Computed values

| Formula | Symmetry | Case | Functional | Mass per unit volume [g/cm³] | Average nearest-neighbor distance [Å] | Lattice parameter along the a axis [Å] | Length of lattice vector b [Å] | Unit cell dimension c [Å] | Interaxial angle β in the conventional cell [°] |
|---|---|---|---|---|---|---|---|---|---|
| Cu4Ge2TeSSe4 | Cm | 2 + 2 superlattice | r²SCAN | 5.551 | 2.364 | 6.828 | 11.76 | 13.04 | 90.01 |